crystal	case	functional	remark	¹⁷O a_iso [MHz]	principal ¹⁷O HFCC (smallest in magnitude) [MHz]	intermediate-magnitude principal value of the ¹⁷O hyperfine tensor [MHz]	¹⁷O hyperfine coupling Azz (largest-magnitude principal value) [MHz]
amorphous InGaZnO₄ (a-InGaZnO₄)	O atom (neighbours Ga at 1.84 Å (which has 4 O), Zn at 1.88 Å (4 O), In at 2.16 Å (6 O); 2.37 Å from the defect) at interstitial H (charge 0; as H on metal; nearest metals Zn at 2.0 Å, Ga at 2.3 Å, Ga at 2.5 Å, Zn at 2.6 Å and Zn at 2.7 Å)	DFT-r2SCAN	a learned potential made the glass; the structure isn't a minimum in HSE06; this form is never the stable one in HSE06	-31.8	-12.2	-12.6	-70.7